Calculated properties

We ran ωB97X-D3(BJ) on the gas-phase oxidative addition Mo(CH2CHCHCH2)2 + HCl → MoH(CH2CHCHCH2)2Cl and found that its Hirshfeld stockholder charge of the first reactant's molybdenum atom is 0.45 e, its length of the reacting Cl–H bond in the second reactant is 1.28 Å, its MBO of the reacting Cl–H bond in reactant 2 is 0.99 and its Hirshfeld partial charge on the Cl atom of the second reactant is -0.13 e.
We ran ωB97M-V//ωB97X-D3(BJ) on the gas-phase dissociation Co(NH2)(cod) → Co(NH2) + cod (cod: 1,5-cyclooctadiene) (remark: not checked against measurements; spin-contaminated) and found that its bond dissociation energy at 0 K is 1.85 eV.
We ran optB88-vdW//rev-vdW-DF2 on NH2 on Rh(211) with 1.7 preadsorbed MeCp ligands per nm² (simulation cell of 1.78 nm² in the surface plane) (remark: the same calculation in rev-vdW-DF2 missed its lab check on clean surfaces; the layer has a lower arrangement that the search missed) and found that its formation energy ΔEf with respect to gaseous NH3 and H2 is -0.94 eV.
When an O atom (bonded to 2 Ga and 1 Zn; 3.36 Å from the defect) at interstitial H (charge -1; as a hydroxyl; nearest metals Ga at 2.5 Å, Zn at 2.5 Å, Ga at 2.6 Å, Ga at 2.7 Å and Ga at 2.9 Å) in amorphous Ga-Zn-O with Ga:Zn = 5:1 is calculated with LAK on r2SCAN geometries (remark: such values missed their lab check; a learned potential made the glass; metals trap two of the electrons), the nuclear quadrupole coupling constant C_Q of ¹⁷O is 4.34 MHz.